MnSiO3 in R-3, No. 148, +1.6% (0001) biaxial strain by GGA-PBEsol => largest spin moment on one atom 4.129 μB, energy relative to the unstrained cell 6.409 meV/atom, mean in-plane stress, positive in tension 6.747 GPa
AcCuF6 in C2/m, No. 12 by PBEsol+SOC => largest spin moment on one atom 1.060 μB, largest orbital moment on one atom, in size 0.097 μB
CrTaF6 in Fm-3m, No. 225 by HSE => largest spin moment on one atom 4.291 μB
LiSrCuClF5 in P1 by TM => largest spin moment on one atom 1.065 μB
Sr2CuPdCl8 in Fmmm, No. 69 by GGA-PBEsol (remark: not the ground state; doubtful: two programs disagree under PBEsol) => largest spin moment on one atom 0.497 μB
FeCl4 in Cmmm, No. 65 by r2SCANh => largest spin moment on one atom 2.100 μB
O in P42/mnm, No. 136, external pressure of 4.5 GPa by HISS => largest spin moment on one atom 0.658 μB
CaCrOSe in Pmn21, on the lattice of CaCrOS by HSE => largest spin moment on one atom 2.963 μB
DyAu3Ga2 in P6/mmm, No. 191 by GGA-PBEsol => largest spin moment on one atom 4.511 μB
Pb3FeNb2O9 in P-3m1, No. 164 by HSE => largest spin moment on one atom 3.710 μB
perovskite GdScO3, uniaxial [001] strain of -3% by HISS => largest spin moment on one atom 6.921 μB, energy relative to the unstrained cell 8.352 meV/atom, uniaxial stress, positive in tension -6.960 GPa
Cs2MoF5 in P4/mmm, No. 123, -1.5% (001) biaxial strain by GGA-PBEsol (remark: not the ground state) => largest spin moment on one atom 1.858 μB, energy relative to the unstrained cell 1.178 meV/atom, mean in-plane stress, positive in tension -0.573 GPa
Sr2Pd2FeRuGe4 in C222, No. 21 by GGA-PBEsol (remark: doubtful) => largest spin moment on one atom 0.000 μB, spin polarisation near the Fermi level -2.29 %
KCoO2 in P4/nmm by B3LYP (remark: not the ground state) => largest spin moment on one atom 2.873 μB
FeCo in Amm2 by GGA-PBEsol (remark: doubtful: the cells may be in different spin or electronic states, so their differences needn't come from the stated change) => largest spin moment on one atom 1.492 μB; vs measured: FeCo (Pm-3m): ordered moment 2.8 μB (for Fe, ordered alloy, approximate, neutron diffraction and magnetization)
LiRuBr4 in I-4, No. 82 by PBEsol+SOC (remark: doubtful: a missing or small moment may come from starting with too little spin, or none) => largest spin moment on one atom 0.725 μB